Calculated properties

Within r2SCAN+rVV10, a surface Al atom (bonded to 6 Ru and 2 Al, and to F of the adsorbate; 0.1 Å above the adsorbate-free surface's top heavy atom; one of 2 alike) beside intact adsorbed WF6 on pristine RuAl (110) facet (coverage 1.00 per nm²) (remark: partly dissociated, with a bond stretched by over 18%; at best metastable, as a reacted form is lower) is found to have a shortest Al–Ru bond of 2.52 Å, a maximum Al–Ru bond length of 2.74 Å, a smallest bonded Al–Al distance of 2.90 Å, a d_max(Al–Al) of 3.01 Å and a d(Al–F_ads) of 1.89 Å.